DFT results

derived from HSE06, and from the study of self-trapping (r2SCAN, with the carrier's self-interaction removed), with any spin-orbit correction gives triclinic Cs3S2H3Se in P-1 a calculated band gap (including any spin-orbit correction) minus the self-trapped hole level depth of 1.40 eV. derived from HSE06, and from the study of self-trapping (r2SCAN, with the carrier's self-interaction removed), with any spin-orbit correction predicts that orthorhombic potassium zinc sulfide (K2ZnS2) in Ibam has a calculated band gap (including any spin-orbit correction) minus the self-trapped hole level depth of 2.69 eV. derived from HSE06, and from the study of self-trapping (r2SCAN, with the carrier's self-interaction removed), with any spin-orbit correction predicts that tetragonal Na4SiO4 (tetrasodium orthosilicate) in P-421c has a calculated band gap (including any spin-orbit correction) minus the self-trapped hole level depth of 2.79 eV. derived from HSE06, and from the study of self-trapping (r2SCAN, with the carrier's self-interaction removed), with any spin-orbit correction gives triclinic K3AgMg4(AsO4)2(PO4)2·4H2O in P1 a calculated band gap (including any spin-orbit correction) minus the self-trapped hole level depth of 1.98 eV. derived from HSE06, and from the study of self-trapping (r2SCAN+rVV10, with the carrier's self-interaction removed), with any spin-orbit correction predicts that Te4O9 in R-3 has a calculated band gap (including any spin-orbit correction) minus the self-trapped hole level depth of 2.47 eV. derived from HSE06, and from the study of self-trapping (r2SCAN+rVV10, with the carrier's self-interaction removed), with any spin-orbit correction predicts that monoclinic K2SH2Se in Pm has a calculated band gap (including any spin-orbit correction) minus the self-trapped hole level depth of 1.97 eV. derived from HSE06, and from the study of self-trapping (r2SCAN+rVV10, with the carrier's self-interaction removed), with any spin-orbit correction predicts that Na7Mg8CdOF23 in Pm has a calculated band gap (including any spin-orbit correction) minus the self-trapped hole level depth of 1.69 eV. derived from HSE06, and from the study of self-trapping (r2SCAN, with the carrier's self-interaction removed), with any spin-orbit correction gives rhombohedral Si2O3 (silicon sesquioxide) in R-3c a calculated band gap (including any spin-orbit correction) minus the self-trapped hole level depth of 4.15 eV. derived from HSE06, and from the study of self-trapping (r2SCAN, with the carrier's self-interaction removed), with any spin-orbit correction predicts that triclinic Ba2Mo2O5HF7 in P1 has a calculated band gap (including any spin-orbit correction) minus the self-trapped hole level depth of 1.58 eV. derived from HSE06, and from the study of self-trapping (r2SCAN, with the carrier's self-interaction removed), with any spin-orbit correction gives Na15CuSi16O16N16 in P1 a calculated band gap (including any spin-orbit correction) minus the self-trapped hole level depth of 1.97 eV. derived from HSE06, and from the study of self-trapping (r2SCAN, with the carrier's self-interaction removed), with any spin-orbit correction gives monoclinic CuK17C18O18N18 in C2 a calculated band gap (including any spin-orbit correction) minus the self-trapped hole level depth of 2.15 eV. derived from HSE06, and from the study of self-trapping (r2SCAN, with the carrier's self-interaction removed), with any spin-orbit correction predicts that Ba6Ga10Al2O23(O2) in C2 has a calculated band gap (including any spin-orbit correction) minus the self-trapped hole level depth of 1.91 eV. derived from HSE06, and from the study of self-trapping (r2SCAN, with the carrier's self-interaction removed), with any spin-orbit correction predicts that orthorhombic Ta2Zn2NF11 in Cmmm has a calculated band gap (including any spin-orbit correction) minus the self-trapped hole level depth of 1.74 eV. derived from HSE06, and from the study of self-trapping (r2SCAN, with the carrier's self-interaction removed), with any spin-orbit correction predicts that Rb6Al3H4F11 in Pmmm has a calculated band gap (including any spin-orbit correction) minus the self-trapped hole level depth of 1.84 eV. derived from HSE06, and from the study of self-trapping (r2SCAN, with the carrier's self-interaction removed), with any spin-orbit correction gives K3SiS3 in C2/m a calculated band gap (including any spin-orbit correction) minus the self-trapped hole level depth of 2.40 eV. derived from HSE06, and from the study of self-trapping (r2SCAN, with the carrier's self-interaction removed), with any spin-orbit correction gives tetragonal potassium magnesium titanium oxide (K2MgTiO4) in I-4 a calculated band gap (including any spin-orbit correction) minus the self-trapped hole level depth of 3.78 eV.